DFT results

Compound	System	Theory	Remark	Result
the aqueous cleavage of the Si-O bond of Si(CH3)2-O in the ring Si(CH3)2O(SiH2O)2 (a cluster model of a low-k organosilicate) by OH⁻	3 further explicit waters, etchant at 1 mol/L, associative path	PBE0-D3(BJ)/SMD//B3LYP-D4	this method missed its lab check	maximum Gibbs energy rise from the reactants or any minimum to a later transition state at 25 °C 64.7 kJ/mol; log10(k_Eyring/s⁻¹) per bond at 25 °C with 1 mol/L etchant 1.5
the aqueous cleavage of the Ge-Ge bond of GeH(GeH3)F-GeH3 (a cluster model of germanium) by HF	3 further explicit waters, etchant at 1 mol/L, associative path	r2SCAN-D4/SMD//B3LYP-D4	this method missed its lab check; ωB97M-V's barriers for Ge and SiGe are far above those from measured etch rates	maximum Gibbs energy rise from the reactants or any minimum to a later transition state at 25 °C 139.2 kJ/mol; log10(k_Eyring/s⁻¹) per bond at 25 °C with 1 mol/L etchant -11.6
the aqueous cleavage of the Si-N bond of Si(NHSiH3)(OH)2-NHSiH3 (a cluster model of silicon nitride) by acid hydrolysis with H3O⁺	3 further explicit waters, etchant at 1 mol/L, associative path	LC-ωPBE-D3(BJ)/SMD//B3LYP-D4	this method missed its lab check; ωB97M-V's Si-N barriers are far below those from measured etch rates	maximum Gibbs energy rise from the reactants or any minimum to a later transition state at 25 °C 44.9 kJ/mol; log10(k_Eyring/s⁻¹) per bond at 25 °C with 1 mol/L etchant 4.9
H3O⁺-mediated Si–O bond hydrolysis in SiF3–OSi(OH)2F (SiO2 cluster model) in aqueous solution	3 additional explicit H₂O, etchant at 1 mol L⁻¹, alternative pathway (associative) rather than the lowest found	ωB97M-V/C-PCM//B3LYP-D4	this method missed its lab check; probably too high, as the hydronium must stay beside the bond	maximum Gibbs energy rise from the reactants or any minimum to a later transition state at 25 °C 80.3 kJ/mol
hydrolytic cleavage of the silicon–carbon bond in Si(OH)F2-CH2SiH3 (a molecular model for SiC or SiCO) by H3O⁺ in aqueous acid	associative pathway, 3 additional explicit waters, etchant concentration 1 mol/L	PBE0-D3(BJ)/SMD//B3LYP-D4	this method missed its lab check; probably too high, as the hydronium must stay beside the bond	maximum Gibbs energy rise from the reactants or any minimum to a later transition state at 25 °C 184.3 kJ/mol; log10(k_Eyring/s⁻¹) per bond at 25 °C with 1 mol/L etchant -19.5
the aqueous cleavage of the Si-Si bond of Si(OH)3-SiH3 (a cluster model of silicon) by acid hydrolysis with H3O⁺	3 further explicit waters, etchant at 1 mol/L, associative path	ωB97M-V/C-PCM//B3LYP-D4	this method missed its lab check; probably too high, as the hydronium must stay beside the bond	maximum Gibbs energy rise from the reactants or any minimum to a later transition state at 25 °C 158.2 kJ/mol; log10(k_Eyring/s⁻¹) per bond at 25 °C with 1 mol/L etchant -14.9
Si-Si bond cleavage in SiH(SiH3)(OH)-SiH3 (a cluster model of silicon) by HF2⁻ in aqueous solution	3 additional explicit H₂O, etchant at 1 mol L⁻¹, alternative pathway (associative) rather than the lowest found	ωB97M-V/C-PCM//B3LYP-D4	this method missed its lab check	maximum Gibbs energy rise from the reactants or any minimum to a later transition state at 25 °C 64.8 kJ/mol
aqueous SiH3-NHSiH3 + OH⁻ reaction (Si–N cleavage, cluster model of hydrogen-rich nitride or polysilazane)	associative pathway, 3 additional explicit waters, etchant concentration 1 mol/L	ωB97M-V/SMD//B3LYP-D4	this method missed its lab check; ωB97M-V's Si-N barriers are far below those from measured etch rates	maximum Gibbs energy rise from the reactants or any minimum to a later transition state at 25 °C 42.8 kJ/mol; log10(k_Eyring/s⁻¹) per bond at 25 °C with 1 mol/L etchant 5.3; log10 k_Eyring (second order, per bond, k in L mol⁻¹ s⁻¹, dilute limit, 25 °C) 5.3
aqueous cleavage of the Si-O bond of Si(OH)-O at a corner of the prism Si6O9, on the edge between its two triangles, whose other corners bear H (a cluster model of SiO2) by acid hydrolysis with H3O⁺	3 additional explicit H₂O, etchant at 1 mol L⁻¹, alternative pathway (associative) rather than the lowest found	ωB97M-V/C-PCM//B3LYP-D4	this method missed its lab check; probably too high, as the hydronium must stay beside the bond	maximum Gibbs energy rise from the reactants or any minimum to a later transition state at 25 °C 116.0 kJ/mol
cleavage of the Si–N bond by H3PO4 in water for the Si(CH3)(OH)2-NHSiH3 cluster model of SiCN	associative pathway, 3 additional explicit waters, etchant concentration 1 mol/L	PBE0-D3(BJ)/SMD//B3LYP-D4	this method missed its lab check; ωB97M-V's Si-N barriers are far below those from measured etch rates	maximum Gibbs energy rise from the reactants or any minimum to a later transition state at 25 °C 42.3 kJ/mol; log10(k_Eyring/s⁻¹) per bond at 25 °C with 1 mol/L etchant 5.4
breaking of the Si-N bond by OH⁻(aq) in SiN_x modeled as the cluster Si(OH)3-N(SiH3)2	3 additional explicit H₂O, etchant at 1 mol L⁻¹, alternative pathway (associative) rather than the lowest found	PBE0-D3(BJ)/SMD//B3LYP-D4	this method missed its lab check; ωB97M-V's Si-N barriers are far below those from measured etch rates	maximum Gibbs energy rise from the reactants or any minimum to a later transition state at 25 °C 91.6 kJ/mol
Si–O bond cleavage in Si(OH)3-OB(OH)2 (a borosilicate glass cluster model) by H3PO4 in aqueous solution	associative pathway, 3 additional explicit waters, etchant concentration 1 mol/L	LC-ωPBE-D3(BJ)/SMD//B3LYP-D4	this method missed its lab check	maximum Gibbs energy rise from the reactants or any minimum to a later transition state at 25 °C 59.6 kJ/mol; log10(k_Eyring/s⁻¹) per bond at 25 °C with 1 mol/L etchant 2.4
breaking of the Ge-O bond in a cluster model of SiGe oxide, Ge(OH)2F-OSiH3, on reaction with HF in the aqueous phase	3 additional explicit H₂O, etchant at 1 mol L⁻¹, alternative pathway (associative) rather than the lowest found	ωB97M-V/C-PCM//B3LYP-D4	this method missed its lab check	maximum Gibbs energy rise from the reactants or any minimum to a later transition state at 25 °C 30.1 kJ/mol
aqueous cleavage of the Si-O bond of Si(OSi(OH)3)F2-OSi(OH)3 (a cluster model of SiO2) by HF with H3O⁺	explicit solvation by 3 extra waters, 1 molar etchant in preassociated form, associative channel, distinct from the lowest channel identified	LC-ωPBE-D3(BJ)/SMD//B3LYP-D4	this method missed its lab check	maximum Gibbs energy rise from the reactants or any minimum to a later transition state at 25 °C 52.1 kJ/mol
aqueous cleavage of the Si-Si bond of Si(AsH2)(SiH3)(OH)-SiH3 (a cluster model of silicon with arsenic) by HF2⁻	associative pathway, 3 additional explicit waters, etchant concentration 1 mol/L	PBE0-D3(BJ)/SMD//B3LYP-D4	this method missed its lab check	maximum Gibbs energy rise from the reactants or any minimum to a later transition state at 25 °C 76.9 kJ/mol; log10(k_Eyring/s⁻¹) per bond at 25 °C with 1 mol/L etchant -0.7
cleavage of the B–O bond by HF in water for the B(OH)2-OB(OH)2 cluster model of B2O3	associative pathway, 3 additional explicit waters, etchant concentration 1 mol/L	LC-ωPBE-D3(BJ)/SMD//B3LYP-D4	this method missed its lab check	maximum Gibbs energy rise from the reactants or any minimum to a later transition state at 25 °C 52.6 kJ/mol; log10(k_Eyring/s⁻¹) per bond at 25 °C with 1 mol/L etchant 3.6
Si–O bond-breaking reaction of water with Si(OSiH3)2(OH)-OSiH3 (a cluster mimicking SiO2) promoted by aqueous ethane-1,2-diamine	associative pathway, 3 additional explicit waters, etchant concentration 1 mol/L	ωB97M-V/SMD//B3LYP-D4	this method missed its lab check	maximum Gibbs energy rise from the reactants or any minimum to a later transition state at 25 °C 48.1 kJ/mol; log10(k_Eyring/s⁻¹) per bond at 25 °C with 1 mol/L etchant 4.4; log10 k_Eyring (second order, per bond, k in L mol⁻¹ s⁻¹, dilute limit, 25 °C) 4.4
aqueous cleavage of the Hf-O bond of Hf(OH)3-OTi(OH)3 (a cluster model of doped or mixed HfO2) by H2O2 (keeping its O-O bond)	3 extra explicit H2O, [etchant] = 1 M, incoming ligand coordinates to the metal first	ωB97M-V/C-PCM//B3LYP-D4	this method missed its lab check; the metal has fewer neighbors than in many solids, so may react far more easily than its film; the metal may hold too few waters; ωB97M-V's barriers on metals are below measured ones; forms with a further bridge, which can be much lower, were left out	activation free energy at 25 °C (largest rise from the reactants or any earlier minimum, on or off the pathway) 97.4 kJ/mol; log10(k_Eyring/s⁻¹) per bond at 25 °C with 1 mol/L etchant -4.3
the aqueous cleavage of the Si-N bond of Si(OH)3-NHSiH3 (a cluster model of silicon nitride) by NH2OH (by its O)	3 further explicit waters, etchant at 1 mol/L, associative path	ωB97M-V/C-PCM//B3LYP-D4	this method missed its lab check; ωB97M-V's Si-N barriers are far below those from measured etch rates	maximum Gibbs energy rise from the reactants or any minimum to a later transition state at 25 °C 89.5 kJ/mol; log10(k_Eyring/s⁻¹) per bond at 25 °C with 1 mol/L etchant -2.9
the aqueous cleavage of the Ti-O bond of Ti(OH)3-OTi(OH)3 (a cluster model of TiO2) by HBr	3 further explicit waters, etchant at 1 mol/L, its parts already together, a path on which the metal first binds the new group	ωB97M-V/C-PCM//B3LYP-D4	this method missed its lab check; the metal has fewer neighbors than in many solids, so may react far more easily than its film; the metal may hold too few waters; ωB97M-V's barriers on metals are below measured ones; forms with a further bridge, which can be much lower, were left out	maximum Gibbs energy rise from the reactants or any minimum to a later transition state at 25 °C 59.8 kJ/mol; decadic logarithm of the Eyring–Polanyi rate per bond in s⁻¹ at 25 °C with the pre-formed etchant complex at 1 mol dm⁻³ 2.3
Ge–Ge oxidation by H2O2(aq) in the Ge(GeH3)F2-GeH3 cluster model of Ge	3 additional explicit water molecules, 1 M etchant, stepwise oxidation	LC-ωPBE-D3(BJ)/SMD//B3LYP-D4	this method missed its lab check; ωB97M-V's barriers for Ge and SiGe are far above those from measured etch rates	maximum Gibbs energy rise from the reactants or any minimum to a later transition state at 25 °C 140.5 kJ/mol; log10(k_Eyring/s⁻¹) per bond at 25 °C with 1 mol/L etchant -11.8
Al–O bond rupture upon HF2⁻ attack on the Al-silicate model compound Al(OH)2(H2O)-OSi(OH)3 in aqueous media	3 extra explicit H2O, [etchant] = 1 M, incoming ligand coordinates to the metal first	ωB97M-V/SMD//B3LYP-D4	this method missed its lab check; the metal has fewer neighbors than in many solids, so may react far more easily than its film; the metal may hold too few waters; ωB97M-V's barriers on metals are below measured ones; forms with a further bridge, which can be much lower, were left out	maximum Gibbs energy rise from the reactants or any minimum to a later transition state at 25 °C 59.6 kJ/mol; log10(k_Eyring/s⁻¹) per bond at 25 °C with 1 mol/L etchant 2.3
Si-N bond breaking by HF + H3O⁺ (aqueous, SiO_xN_y cluster model Si(OSiH3)(NH2)2-NHSiH3)	with 3 extra water molecules treated explicitly, 1 mol L⁻¹ preassembled etchant, via an associative pathway	r2SCAN-D4/SMD//B3LYP-D4	this method missed its lab check; probably overstates the barrier, as another protonated group would leave first; ωB97M-V's Si-N barriers are far below those from measured etch rates	maximum Gibbs energy rise from the reactants or any minimum to a later transition state at 25 °C 23.8 kJ/mol; decadic logarithm of the Eyring–Polanyi rate per bond in s⁻¹ at 25 °C with the pre-formed etchant complex at 1 mol dm⁻³ 8.6
aqueous-phase oxidation of the germanium–hydrogen bond of GeH(GeH3)F-H, a cluster representing germanium, by peroxyacetic acid	+3 explicit H2O, 1 M etchant, 1-step oxidation, alternative to the lowest route found	ωB97M-V/SMD//B3LYP-D4	this method missed its lab check; probably too high, as this functional overestimates saddles with a long O-O bond; ωB97M-V's barriers for Ge and SiGe are far above those from measured etch rates	maximum Gibbs energy rise from the reactants or any minimum to a later transition state at 25 °C 139.4 kJ/mol